1. ordered Mo2Se0.5S0.5 (P3m1): rev-vdW-DF2 density 8.484 g cm⁻³, ⟨dNN⟩ 2.540 Å, lattice parameter along the a axis 3.085 Å, c 23.50 Å, avg. 1NN shell distance (Mo site) 2.634 Å
2. Ta2CS (Amm2): MACE-MPA-0 (machine-learned potential) (remark: without LO-TO splitting) top zone-centre optical mode 559 cm-1
3. HfSSe (P3m1), +0.5% biaxial strain in the (0001) plane: PBE+D3(BJ) E_strain 0.488 meV per atom, direction-averaged in-plane stress σip (positive for tension) 0.760 GPa
4. Fe3CoB4 (Pm), +3% uniaxial strain along [010], other dimensions held: RPBE electronic DOS in a window of about ±0.2 eV centered on the Fermi energy 0.700 states/eV per atom, near-EF spin polarization -64.94 %, highest spin moment of any atom 1.403 Bohr magnetons
5. Cs2KVF6 (R-3m): r²SCAN calculated band gap on the k-point mesh, which may exceed the true gap (0 if below 0.1 eV) 1.12 eV
6. Sb2GaP2As (P3m1), fixed In2GaP2As cell: PBE ⟨dNN⟩ 2.456 Å, average Sb-site bond length (4 nearest neighbors) 2.623 Å
7. PbHgTe2 (R3m), under biaxial strain of +1.2% in the (0001) plane: PBE+D3(BJ) cell volume per atom 38 Å³/atom
8. perovskite NaMgF3 (Pnma), +4.5% strain applied along the [100] axis: PBEsol CBM effective mass 0.54 m_e
9. MgZn2S3 (P3m1): SevenNet-l3i5 (machine-learned potential) G_VRH 24.95 GPa, E_Hill 66.33 GPa, C11 104.5 GPa, C12 47.03 GPa, C13 41.28 GPa, C33 114.0 GPa
10. TiW2NbSi4 (Pmm2): PBEsol E_f -0.3 eV/atom
11. Sn3GeSi2N8 (Pm), under biaxial strain of +1% in the (100) plane: LDA CBM effective mass 0.25 m_e
12. orthorhombic MgGeN2 (Pna21): PBEsol cell volume per atom 12 Å³/atom